An In atom (neighbours O at 2.10, 2.11, 2.16, 2.25 and 2.31 Å; H at 2.02 Å; nearest metal In at 3.23 Å; 2.02 Å from the defect) at an O vacancy holding one H (charge +1; as H on metal; the missing O was bonded to 4 In; nearest metals In at 2.1 Å, In at 2.2 Å, In at 2.2 Å, In at 2.4 Å and In at 3.8 Å) in a-InZnO (In:Zn = 5:1) was studied in HSE06 on r2SCAN geometries (remark: such values missed their lab check, which had only other elements; a learned potential made the glass; includes a lasting rearrangement of the glass), where its ¹¹⁵In NQCC (C_Q) equals 160 MHz and its EFG asymmetry parameter η equals 0.77.
Within HSE06 on r2SCAN geometries, an In atom (bonded to 6 O at 2.06 to 2.46 Å) in a-InGaO (In:Ga = 2:1) (defect-free quenched configuration #7) (remark: such values missed their lab check, which had only other elements; a learned potential made the glass; the sign means little, as η is near 1) is found to have a ¹¹⁵In NQCC (C_Q) of -223 MHz.
An In atom (bonded to 6 O; 2.42 Å from the defect) at interstitial H (charge +1; as a hydroxyl; nearest metals In at 2.4 Å, In at 2.6 Å, Ga at 2.8 Å, In at 2.8 Å and In at 3.0 Å) in amorphous In-Ga oxide (In:Ga = 3:1) was studied in LAK on r2SCAN geometries (remark: such values missed their lab check, which had only other elements; a learned potential made the glass; includes a lasting rearrangement of the glass), where its ¹¹⁵In NQCC (C_Q) equals -165 MHz.